Simulation summary

crystal  symmetry  case  functional  remark  result  lab value
Sr2RhFeSi2  P-4m2  -  SCAN  -  density of electronic states g(E) within roughly 0.2 eV on either side of the Fermi level 0.706 states/eV per atom  -
Rh2Pd  P-3m1  -  DFT-r2SCAN  -  density of electronic states g(E) within roughly 0.2 eV on either side of the Fermi level 1.572 states/eV per atom; average v_F 3.680 10⁵ m/s  -
AuSbSe  C2/m  at 6 GPa  BEEF-vdW  -  density of electronic states g(E) within roughly 0.2 eV on either side of the Fermi level 0.289 states/eV per atom  -
Nb4Ga3  P6/mmm  -  HSE12  -  density of electronic states g(E) within roughly 0.2 eV on either side of the Fermi level 0.402 states/eV per atom  -
Ta4AuHgC2  P-6m2  -  MS-B86bl  -  density of electronic states g(E) within roughly 0.2 eV on either side of the Fermi level 0.384 states/eV per atom  -
Ge5Si4C  Imm2  -1.5% biaxial strain in the (001) plane  DFT-PBEsol  -  density of electronic states g(E) within roughly 0.2 eV on either side of the Fermi level 0.099 states/eV per atom; ΔE vs. the undeformed cell 4.499 meV atom⁻¹; ⟨σ_∥⟩ (tension positive) -2.518 GPa  -
Sr2PtCd3Ga4  P-4m2  -  r²SCAN+SOC  -  density of electronic states g(E) within roughly 0.2 eV on either side of the Fermi level 0.414 states/eV per atom  -
Pd3Cu7  C2/m  +2.4% uniaxial strain along [001]  HISS  -  density of electronic states g(E) within roughly 0.2 eV on either side of the Fermi level 0.193 states/eV per atom; ΔE vs. the undeformed cell 3.665 meV atom⁻¹; σ_uniaxial (tensile > 0) 3.469 GPa  -
Ag5Al2  I4/mmm  at 5 GPa  DFT-r2SCAN  -  density of electronic states g(E) within roughly 0.2 eV on either side of the Fermi level 0.214 states/eV per atom  -
LaPd4Al3  R-3m  -  DFT-r2SCAN  -  density of electronic states g(E) within roughly 0.2 eV on either side of the Fermi level 0.453 states/eV per atom  -
Ti  P6/mmm  +1% uniaxial strain along [0001], other dimensions held  DFT-PBEsol  doubtful: the average over energy may be far from the value at the Fermi level itself, and can even change the other way  density of electronic states g(E) within roughly 0.2 eV on either side of the Fermi level 1.001 states/eV per atom  -
PdIn2  Fm-3m  -  DFT-PBEsol  -  density of electronic states g(E) within roughly 0.2 eV on either side of the Fermi level 0.374 states/eV per atom; average v_F 11.70 10⁵ m/s; G_VRH 27.42 GPa; VRH-averaged elastic modulus E 74.76 GPa; elastic modulus C11 125.0 GPa; elastic modulus C12 74.21 GPa  -
HfNb4C5  R-3m  -  DFT-r2SCAN  -  density of electronic states g(E) within roughly 0.2 eV on either side of the Fermi level 0.264 states/eV per atom  -
L12 VPt3  -  -  r²SCAN-L  -  density of electronic states g(E) within roughly 0.2 eV on either side of the Fermi level 1.076 states/eV per atom; spin polarization P close to the Fermi level 67.90 %; highest spin magnetic moment among all atomic sites 1.549 μ_B  VPt3 (phase not stated): ordered moment 1 μB (for V, 1.7 K, atomically ordered)
ZrSeTe  P63mc  -  DFT-PBEsol  -  density of electronic states g(E) within roughly 0.2 eV on either side of the Fermi level 0.247 states/eV per atom  -
SrCoHgGa2  P4/mmm  -  TM  -  density of electronic states g(E) within roughly 0.2 eV on either side of the Fermi level 0.612 states/eV per atom  -